Computed values

With r²SCAN, we obtain for an O atom (bonded to 2 Ga and 1 Zn; 2.85 Å from the defect) at interstitial H (charge -1; as H on metal; nearest metals Ga at 1.6 Å, Ga at 2.0 Å, Ga at 2.5 Å, Ga at 3.1 Å and Zn at 3.4 Å) in amorphous GaZnO_x (Ga/Zn = 2/1) (remark: not checked against measurements; a learned potential made the glass; usually not the lowest form at this charge; without the cell's charged background, about 0.2 eV higher per unit of positive charge; with the core hole its sign may differ) an initial-state oxygen 1s core-electron binding energy minus its mean value in the film without defects of 0.17 eV and a defect-induced initial-state shift in the O 1s binding energy of the same atom of 0.17 eV.
Calculations on an O atom (bonded to 1 In, 1 Ga and 1 Zn; 3.39 Å from the defect) at an O vacancy holding one H (charge -1; as H on metal; the missing O was bonded to 3 In; nearest metals In at 1.7 Å, In at 1.8 Å, In at 2.2 Å, Zn at 3.1 Å and In at 3.2 Å) in amorphous InGaZnO4 with r²SCAN (remark: not checked against measurements; a learned potential made the glass; it may ionize in a larger cell; metals trap two of the electrons, and in HSE06 such forms are almost never as stable as charge +1; without the cell's charged background, about 0.2 eV higher per unit of positive charge; with the core hole its sign may differ) yield an initial-state oxygen 1s core-electron binding energy minus its mean value in the film without defects of -0.40 eV and a defect-induced initial-state shift in the O 1s binding energy of the same atom of 0.11 eV.
Calculations on an O atom (of a hydroxyl; neighbours Zn at 2.03 Å (which has 4 O), In at 2.22 Å (5 O), Ga at 2.27 Å (5 O); H at 0.975 Å; 0.98 Å from the defect) at interstitial H (charge +1; as a hydroxyl; nearest metals Zn at 2.2 Å, Zn at 2.4 Å, In at 2.6 Å, Zn at 2.6 Å and Ga at 2.9 Å) in amorphous indium gallium zinc oxide with an atomic ratio of In:Ga:Zn = 1:3:2 with r²SCAN (remark: not checked against measurements; a learned potential made the glass; without the cell's charged background, about 0.2 eV higher per unit of positive charge; with the core hole its sign may differ) yield an initial-state oxygen 1s core-electron binding energy minus its mean value in the film without defects of 0.62 eV and a defect-induced initial-state shift in the O 1s binding energy of the same atom of 0.65 eV.
With r²SCAN, we obtain for an O atom (bonded to 2 Ga and 1 Zn; 3.17 Å from the defect) at an O vacancy holding one H (charge +1; as H on metal; the missing O was bonded to 1 In, 2 Ga and 1 Zn; nearest metals Ga at 2.0 Å, Zn at 2.1 Å, In at 2.3 Å, Ga at 2.4 Å and Ga at 3.4 Å) in amorphous indium gallium zinc oxide with an atomic ratio of In:Ga:Zn = 2:3:1 (remark: not checked against measurements; a learned potential made the glass; includes a lasting rearrangement of the glass; without the cell's charged background, about 0.2 eV higher per unit of positive charge; with the core hole its sign may differ) an initial-state oxygen 1s core-electron binding energy minus its mean value in the film without defects of -0.12 eV and a defect-induced initial-state shift in the O 1s binding energy of the same atom of -0.03 eV.
Calculations on an O atom (bonded to 2 In and 2 Zn; 2.72 Å from the defect) at an O vacancy holding two H (charge +2; as one H on metal and a hydroxyl; the missing O was bonded to 4 In; nearest metals In at 1.9 Å, In at 2.4 Å, In at 2.5 Å, In at 2.9 Å and Zn at 3.5 Å) in amorphous In-Zn oxide (In:Zn = 2:1) with r²SCAN (remark: not checked against measurements; a learned potential made the glass; without the cell's charged background, about 0.2 eV higher per unit of positive charge; with the core hole its sign may differ) yield an initial-state oxygen 1s core-electron binding energy minus its mean value in the film without defects of 0.25 eV and a defect-induced initial-state shift in the O 1s binding energy of the same atom of 0.13 eV.
With r²SCAN, we obtain for an O atom (bonded to 1 In and 2 Ga; 2.87 Å from the defect) at an O vacancy (charge +2; the missing O was bonded to 3 Ga; nearest metals Ga at 2.4 Å, Ga at 2.8 Å, Ga at 2.9 Å, Ga at 3.2 Å and Ga at 3.3 Å) in amorphous indium gallium zinc oxide with an atomic ratio of In:Ga:Zn = 1:4:1 (remark: not checked against measurements; a learned potential made the glass; includes a lasting rearrangement of the glass; without the cell's charged background, about 0.2 eV higher per unit of positive charge; with the core hole its sign may differ) an initial-state oxygen 1s core-electron binding energy minus its mean value in the film without defects of -0.20 eV and a defect-induced initial-state shift in the O 1s binding energy of the same atom of 0.21 eV.
Calculations on an O atom (bonded to 3 In and 1 Zn; 3.80 Å from the defect) at an O vacancy (charge 0; the missing O was bonded to 2 In and 2 Zn; nearest metals In at 1.6 Å, Zn at 1.8 Å, In at 2.3 Å, Zn at 2.5 Å and Zn at 3.4 Å) in amorphous indium gallium zinc oxide with an atomic ratio of In:Ga:Zn = 2:1:3 with r²SCAN (remark: not checked against measurements; a learned potential made the glass; with the core hole its sign may differ) yield an initial-state oxygen 1s core-electron binding energy minus its mean value in the film without defects of 0.12 eV and a defect-induced initial-state shift in the O 1s binding energy of the same atom of 0.17 eV.
With r²SCAN, we obtain for an O atom (bonded to 4 Zn; 3.47 Å from the defect) at interstitial H (charge +1; as a hydroxyl; nearest metals Zn at 2.3 Å, Zn at 2.3 Å, Zn at 2.4 Å, Zn at 2.6 Å and Zn at 2.9 Å) in amorphous GaZnO_x (Ga/Zn = 1/5) (remark: not checked against measurements; a learned potential made the glass; without the cell's charged background, about 0.2 eV higher per unit of positive charge; with the core hole its sign may differ) an initial-state oxygen 1s core-electron binding energy minus its mean value in the film without defects of 0.10 eV and a defect-induced initial-state shift in the O 1s binding energy of the same atom of 0.07 eV.
With r²SCAN, we obtain for an O atom (bonded to 3 In; 1.79 Å from the defect) at interstitial H (charge -1; as a hydroxyl; nearest metals Zn at 2.5 Å, In at 2.6 Å, In at 2.9 Å, In at 2.9 Å and In at 3.0 Å) in amorphous InZnO_x (In/Zn = 5/1) (remark: not checked against measurements; a learned potential made the glass; it may ionize in a larger cell; metals trap two of the electrons, and in HSE06 such forms are almost never as stable as charge +1; without the cell's charged background, about 0.2 eV higher per unit of positive charge; with the core hole its sign may differ) an initial-state oxygen 1s core-electron binding energy minus its mean value in the film without defects of -0.14 eV and a defect-induced initial-state shift in the O 1s binding energy of the same atom of 0.38 eV.
Calculations on an O atom (bonded to 2 In and 1 Ga; 3.27 Å from the defect) at an O vacancy (charge 0; the missing O was bonded to 1 In and 2 Ga; nearest metals In at 1.5 Å, Ga at 1.8 Å, Ga at 2.5 Å, Ga at 3.0 Å and Ga at 3.6 Å) in amorphous In-Ga oxide (In:Ga = 1:1) with r²SCAN (remark: not checked against measurements; a learned potential made the glass; with the core hole its sign may differ) yield an initial-state oxygen 1s core-electron binding energy minus its mean value in the film without defects of -0.13 eV and a defect-induced initial-state shift in the O 1s binding energy of the same atom of 0.08 eV.
With r²SCAN, we obtain for an O atom (bonded to 1 In, 1 Ga and 1 Zn; 2.95 Å from the defect) at an O vacancy holding two H (charge +2; as one H on metal and a hydroxyl; the missing O was bonded to 4 Zn; nearest metals Zn at 1.9 Å, Zn at 1.9 Å, Zn at 2.0 Å, Zn at 2.0 Å and Ga at 3.6 Å) in amorphous indium gallium zinc oxide with an atomic ratio of In:Ga:Zn = 5:1:6 (remark: not checked against measurements; a learned potential made the glass; without the cell's charged background, about 0.2 eV higher per unit of positive charge; with the core hole its sign may differ) an initial-state oxygen 1s core-electron binding energy minus its mean value in the film without defects of 0.44 eV and a defect-induced initial-state shift in the O 1s binding energy of the same atom of 0.17 eV.
With r²SCAN, we obtain for an O atom (bonded to 3 Ga; 1.63 Å from the defect) at an O vacancy with two H 2.7 and 4.2 Å away (charge +2; as one H on metal and a hydroxyl; the missing O was bonded to 3 Ga; the metals nearest to the vacant site are Ga at 2.0 Å, Ga at 2.1 Å, Ga at 2.4 Å, Ga at 2.8 Å and Ga at 3.4 Å) in amorphous GaZnO_x (Ga/Zn = 5/1) (remark: not checked against measurements; a learned potential made the glass; without the cell's charged background, about 0.2 eV higher per unit of positive charge; with the core hole its sign may differ) an initial-state oxygen 1s core-electron binding energy minus its mean value in the film without defects of 0.79 eV and a defect-induced initial-state shift in the O 1s binding energy of the same atom of 0.29 eV.
With r²SCAN, we obtain for an O atom (bonded to 1 Ga and 2 Zn; 3.71 Å from the defect) at an O vacancy (charge +2; the missing O was bonded to 1 Ga and 2 Zn; nearest metals Zn at 2.5 Å, Zn at 2.5 Å, Ga at 2.8 Å, Ga at 3.1 Å and Ga at 3.4 Å) in amorphous GaZnO_x (Ga/Zn = 1/1) (remark: not checked against measurements; a learned potential made the glass; includes a lasting rearrangement of the glass; without the cell's charged background, about 0.2 eV higher per unit of positive charge; with the core hole its sign may differ) an initial-state oxygen 1s core-electron binding energy minus its mean value in the film without defects of 0.05 eV and a defect-induced initial-state shift in the O 1s binding energy of the same atom of 0.07 eV.
With r²SCAN, we obtain for an O atom (bonded to 1 In and 2 Ga; 3.19 Å from the defect) at an O vacancy holding one H (charge -1; as H on metal; the missing O was bonded to 2 Ga; nearest metals Ga at 1.4 Å, Ga at 1.7 Å, Ga at 2.6 Å, In at 2.9 Å and In at 3.5 Å) in amorphous InGaO_x (In/Ga = 1/2) (remark: not checked against measurements; a learned potential made the glass; metals trap two of the electrons, and in HSE06 such forms are almost never as stable as charge +1; without the cell's charged background, about 0.2 eV higher per unit of positive charge; with the core hole its sign may differ) an initial-state oxygen 1s core-electron binding energy minus its mean value in the film without defects of 0.49 eV and a defect-induced initial-state shift in the O 1s binding energy of the same atom of 0.02 eV.
With r²SCAN, we obtain for an O atom (bonded to 3 In and 1 Ga; 3.15 Å from the defect) at an O vacancy with one H 2.8 Å away (charge -1; as H on metal; the missing O was bonded to 2 In and 2 Ga; the metals nearest to the vacant site are In at 1.8 Å, Ga at 1.9 Å, In at 2.2 Å, Ga at 2.5 Å and Ga at 3.6 Å) in amorphous InGaO_x (In/Ga = 2/1) (remark: not checked against measurements; a learned potential made the glass; metals trap two of the electrons, and in HSE06 such forms are almost never as stable as charge +1; includes a lasting rearrangement of the glass; without the cell's charged background, about 0.2 eV higher per unit of positive charge; with the core hole its sign may differ) an initial-state oxygen 1s core-electron binding energy minus its mean value in the film without defects of 0.55 eV and a defect-induced initial-state shift in the O 1s binding energy of the same atom of 0.04 eV.
Calculations on an O atom (bonded to 2 In and 1 Ga; to 3 In and 1 Ga without the defect; 3.12 Å from the defect) at interstitial H (charge -1; as a hydroxyl; nearest metals Ga at 2.2 Å, Zn at 2.3 Å, In at 2.4 Å, In at 3.0 Å and In at 3.0 Å) in amorphous indium gallium zinc oxide with an atomic ratio of In:Ga:Zn = 2:1:1 with r²SCAN (remark: not checked against measurements; a learned potential made the glass; it may ionize in a larger cell; metals trap two of the electrons, and in HSE06 such forms are almost never as stable as charge +1; without the cell's charged background, about 0.2 eV higher per unit of positive charge; with the core hole its sign may differ) yield an initial-state oxygen 1s core-electron binding energy minus its mean value in the film without defects of -0.48 eV and a defect-induced initial-state shift in the O 1s binding energy of the same atom of 0.15 eV.
Calculations on an O atom (of a hydroxyl; neighbours Zn at 2.13 Å (which has 5 O), In at 2.21 Å (6 O), Zn at 2.21 Å (5 O); H at 0.965 Å; 0.96 Å from the defect) at interstitial H (charge -1; as a hydroxyl; nearest metals In at 2.7 Å, Zn at 2.7 Å, Zn at 2.7 Å, Ga at 2.9 Å and Zn at 3.0 Å) in amorphous In-Ga-Zn oxide (In:Ga:Zn = 2:1:2) with r²SCAN (remark: not checked against measurements; a learned potential made the glass; metals trap two of the electrons, and in HSE06 such forms are almost never as stable as charge +1; includes a lasting rearrangement of the glass; without the cell's charged background, about 0.2 eV higher per unit of positive charge; with the core hole its sign may differ) yield an initial-state oxygen 1s core-electron binding energy minus its mean value in the film without defects of 0.33 eV and a defect-induced initial-state shift in the O 1s binding energy of the same atom of 0.80 eV.
Calculations on an O atom (bonded to 1 In and 2 Ga; 3.09 Å from the defect) at an O vacancy (charge 0; the missing O was bonded to 1 In, 1 Ga and 1 Zn; nearest metals Zn at 1.6 Å, Ga at 1.6 Å, In at 2.2 Å, Ga at 3.2 Å and Ga at 3.7 Å) in amorphous indium gallium zinc oxide with an atomic ratio of In:Ga:Zn = 3:2:1 with r²SCAN (remark: not checked against measurements; a learned potential made the glass; with the core hole its sign may differ) yield an initial-state oxygen 1s core-electron binding energy minus its mean value in the film without defects of 0.26 eV and a defect-induced initial-state shift in the O 1s binding energy of the same atom of -0.04 eV.
With r²SCAN, we obtain for an O atom (bonded to 1 In and 2 Ga; 3.97 Å from the defect) at interstitial H (charge -1; as H on metal; nearest metals Ga at 1.7 Å, In at 1.8 Å, Ga at 2.3 Å, In at 2.8 Å and Ga at 3.6 Å) in amorphous In-Ga oxide (In:Ga = 1:5) (remark: not checked against measurements; a learned potential made the glass; usually not the lowest form at this charge; without the cell's charged background, about 0.2 eV higher per unit of positive charge; with the core hole its sign may differ) an initial-state oxygen 1s core-electron binding energy minus its mean value in the film without defects of 0.55 eV and a defect-induced initial-state shift in the O 1s binding energy of the same atom of -0.27 eV.
With r²SCAN, we obtain for an O atom (bonded to 2 In and 2 Zn; 2.98 Å from the defect) at interstitial H (charge -1; as H on metal; nearest metals Zn at 1.7 Å, In at 1.9 Å, Zn at 2.6 Å, In at 3.2 Å and In at 3.3 Å) in amorphous indium gallium zinc oxide with an atomic ratio of In:Ga:Zn = 5:1:3 (remark: not checked against measurements; a learned potential made the glass; usually not the lowest form at this charge; includes a lasting rearrangement of the glass; without the cell's charged background, about 0.2 eV higher per unit of positive charge; with the core hole its sign may differ) an initial-state oxygen 1s core-electron binding energy minus its mean value in the film without defects of -0.12 eV and a defect-induced initial-state shift in the O 1s binding energy of the same atom of -0.03 eV.